aqueous species Si(CF₃)(OH)₂–OSiH₃, before any attack on the bond shown by the dash by B3LYP-D4/C-PCM => r(Si–O_leaving) 1.600 Å
Mg1 O1 (Fm3̄m, No. 225), Na–vacancy complex (Na_Mg–V_Mg), charge 0, spin 3/2, about Cs symmetry, nucleus: O with 5 Mg at 2.04 to 2.08 Å, 3.05 Å from the atom with the most spin, mean of 2 alike by HSE06 => isotropic ¹⁷O hyperfine constant A_iso -4.58 MHz, uniaxial hyperfine constant b of the oxygen-17 nucleus (A∥ = a + 2b) -4.70 MHz, nuclear quadrupole coupling constant of ¹⁷O -0.93 MHz, asymmetry of the EFG tensor 0.85, net unpaired spin inside the atomic Voronoi polyhedron 0.111 electrons, s-projected spin magnetization within the atom's PAW sphere 0.003 electrons
chlorine incorporated in place of oxygen in an amorphous Ga-Zn-O network (Ga-to-Zn ratio of 1 to 2), at an O site originally bonded to Ga at 1.85 Å, Zn at 1.97 Å, Zn at 2.02 Å, Zn at 2.12 Å by HSE06 (remark: a learned potential made the glass; not checked against measurements; one site in one model) => Fermi level, counted upwards from the conduction band minimum, at which the ion takes two electrons and parts into a neutral O vacancy and a distant ion (charge +1) -0.08 eV
amorphous InZnO_x (In/Zn = 1/1), Zn atom (bonded to 4 O; 3.47 Å from the defect) at an O vacancy (charge +2; the missing O was bonded to 4 In; nearest metals In at 1.7 Å, In at 2.5 Å, In at 2.7 Å, In at 2.7 Å and Zn at 3.5 Å) by HSE06 on r2SCAN geometries (remark: such values missed their lab check; a learned potential made the glass; the structure isn't a minimum in HSE06) => C_Q (e²qQ/h) of ⁶⁷Zn 14.6 MHz
the reaction BOC(CF3)(CHC(CF3)(O))* → hfac* + B* on Ir(100), hfac: hexafluoroacetylacetonate by harmonic transition-state theory on optB88-vdW//rev-vdW-DF2 (remark: the same calculation in rev-vdW-DF2 missed its lab check on barriers) => log10 kf(200 °C) in s⁻¹ 1.0, log10 kf(300 °C) in s⁻¹ 3.0, log10 kf(400 °C) in s⁻¹ 4.5, log10 of the reverse reaction rate per site in s⁻¹ at unit coverages and 300 °C 3.0
the reaction AlH(acac)* → AlH* + acac* on Al/Ru-terminated RuAl(110), acac: acetylacetonate by harmonic transition-state theory on RPBE//rev-vdW-DF2 (remark: DFT didn't follow the whole path) => log10 kf(200 °C) in s⁻¹ -14.2, log10 kf(300 °C) in s⁻¹ -9.7, log10 kf(400 °C) in s⁻¹ -6.6, log10 of the reverse reaction rate per site in s⁻¹ at unit coverages and 300 °C 8.6
the gas-phase dissociative electron attachment e⁻ + Zr(NHMe)(NMe2)3 → Zr(NHMe)(NMe2)2⁻ (rearranged) + NMe2 by B2GP-PLYP-D3(BJ)//ωB97X-D3(BJ) (remark: not checked against measurements) => thermodynamic energy threshold E_thr at 0 K 3.67 eV
nitrogen on the oxygen site near the SiO₂/Si₃N₄ interface, 5.2 Å into the amorphous SiO2 from interface 2, at a site bonded to 2 Si by HISS (remark: one site in one model; not converged with the cell's size; the same calculation in HSE06 missed its lab check) => E(0/-1) − EV, with EV of amorphous Si₃N₄ 1.60 eV
interstitially incorporated Ag in amorphous Si₄O₅N₂, charge +2, Fermi level at mid-gap, mean over cells' lowest sites by DD-PBE0 on r2SCAN geometries (remark: not checked against measurements; a learned potential made the glass; charge or spin leaves the guest in some cells) => solution energy relative to a free silver atom 2.01 eV
monoclinic HfO₂ (P2₁/c, No. 14), Al–Ti complex (Al_Hf–Ti_Hf), charge 0, spin 1/2, about C1 symmetry, nucleus: O with 1 Al at 2.10 Å, 1 Ti at 2.24 Å and 1 Hf at 2.26 Å, with the most spin by r2SCAN on HSE06 geometries (remark: a lower, rearranged state exists; in a test radical the isotropic part was over 25% off the all-electron value) => isotropic ¹⁷O hyperfine constant A_iso -97.2 MHz, uniaxial hyperfine constant b of the oxygen-17 nucleus (A∥ = a + 2b) -119 MHz
a-SiO₂ at a surface coverage of 4.1 OH/nm², reaction O-H* + (O)2Ta(NMe2)3* → (O)3Ta(NMe2)2* + HNMe2 (later ligand exchange; following O-H* + Ta(NMe2)5 → O-Ta(NMe2)4* + HNMe2 and then O-H* + O-Ta(NMe2)4* → (O)2Ta(NMe2)3* + HNMe2; the grafted Ta is bonded to two O of the surface), 1.45 nm² cell by r2SCAN+rVV10 (remark: one patch of a glass that a learned potential made; charges from the smooth valence density) => Bader charge on the reacting O atom in the transition state -1.50 e, Bader charge on the reacting H atom in the transition state 0.58 e, Bader charge on the reacting Ta atom in the transition state 2.72 e, Bader charge on the reacting N atom in the transition state -1.29 e
Rh (Fm-3m), in tension along [211], other stresses relaxed by r2SCAN (remark: run without spin, though a magnetic state lies lower at the highest stress; past the first instability in r2SCAN) => minimum acoustic wave modulus ρv_min² (10% strain in tension) 27.8 GPa, minimum acoustic wave modulus ρv_min² (12.5% strain in tension) 1.9 GPa